Computed values

According to HSE06-D3(BJ)//r²SCAN+rVV10 with a ωB97M-V cluster correction, the reaction N-H* + SnMe(NMe2)3 → N-SnMe(NMe2)2* + HNMe2 (first ligand exchange) on β-Si3N4(0001) with respective NH2 and NH surface densities of 6.0 and 6.0 nm⁻² (slab area 1.50 nm² per cell) (remark: not checked against measurements) has an adsorption energy before reaction (negative if bound) of -0.78 eV, a reaction energy (from the separated reactants to the separated products) of -0.74 eV, a reaction energy (from the separated reactants to the adsorbed products, before desorption) of -1.18 eV and a desorption energy of the gaseous product of 0.45 eV.
According to harmonic transition-state theory on r²SCAN+rVV10//rev-vdW-DF2, the reaction Pt(MeCp)(CH3)3* + O* → Pt(CH3)3* + cyclo[C(CH3)(O)CHCHCHCH]* on Pt(111) (remark: the same calculation in rev-vdW-DF2 missed its lab check on barriers; only an estimate, as no saddle converged) has a log10 of the forward rate constant in s⁻¹ (200 °C, per site at unit coverages) of 4.8, a log10 of the forward rate constant in s⁻¹ (300 °C, per site at unit coverages) of 6.2, a log10 of the forward rate constant in s⁻¹ (400 °C, per site at unit coverages) of 7.2 and a log10 of the backward rate constant in s⁻¹ (300 °C, per site at unit coverages) of -12.4.
At the DD-r²SCAN level, interstitial B in BN (F-43m) (net spin 1 μB at charge +2 and 0 μB at charge +1) (remark: one charge is never the lowest (negative U)) shows a transition level above valence band (+2/+1) of 1.61 eV and a transition level below conduction band (+2/+1) of 5.07 eV.
At the r²SCAN+rVV10 level, a slab model of the monoclinic ZrO2 (001) surface (P21/c, free-standing, 6 cation layers) (2×1 cell, bare, 1 Be on Zr sites and 1 O vacancy per 54 Å² cell, dopants in the middle layers) (remark: not checked against measurements; the doped film is only metastable) shows a mean change on doping in the bond vectors of cation layer 1 (counted from the surface, mean of both faces) of 0.13 Å, a mean change on doping in the bond vectors of cation layer 2 (counted from the surface, mean of both faces) of 0.19 Å and a mean change on doping in the bond vectors of cation layer 3 (counted from the surface, mean of both faces) of 0.42 Å.
According to ωB97M-V with measured sublimation enthalpies, the reaction Mo(CH2CHCH2)Cp(CO)2(g) + 16/3 O3(g) → Mo(s) + 8 CO2(g) + 2 CO(g) + 5 H2(g) (remark: this method missed its lab check) has a reaction enthalpy at 298 K of -43.09 eV.
At the rev-vdW-DF2 level, the elementary step AlHCl* → AlH* + Cl* at the Al/Ru-terminated (110) surface of RuAl shows a Al-Cl distance in the transition state (breaking bond) of 2.48 Å, a magnitude of the transition state's imaginary frequency (rigid slab) of 92 cm-1, a net Bader charge on the adsorbate in the transition state of 0.27 e and a zero-point correction to the forward barrier of -0.02 eV.
According to r²SCAN + T-matrix and Boltzmann transport, a silicon-on-nitrogen substitution in wurtzite AlN (P63mc) (defect charge +1, spin moment 2 μ_B, concentration 1·10²⁰ cm⁻³, neglecting scattering by free electrons and holes) (remark: this method missed its lab check on dopants that give free carriers; the defect's scattering is probably a little low; leaves out scattering by the defect's spin or reorientation) has a lattice thermal conductivity at 300 K (perpendicular to c) of 88.8 W/(m K) and a lattice thermal conductivity at 300 K (along c) of 97.9 W/(m K).
According to harmonic transition-state theory on RPBE//rev-vdW-DF2, the reaction Ti(CH3)2Cp2* → Ti(CH2)(CH3)Cp2* + H* on Si-terminated C54-TiSi2(111) precovered with 13.2 H per nm² (cell cross-section 1.82 nm^2) (remark: the layer has a lower arrangement that the search missed; the barrier may be too high, as the path starts above the reactants' lowest state; the surface itself rearranges; counts from the reactant's rearranged layer; the top may be too high, as its layer is in a higher form than the reactant's; the search may have missed a lower arrangement of the layer; may include a further rebuilding of the surface; only an estimate, as no saddle converged; may be too fast, as any rise to the separated fragments isn't counted) has a log10 of the reaction probability per collision from the gas (300 °C, if the layer doesn't block it) of -27.2.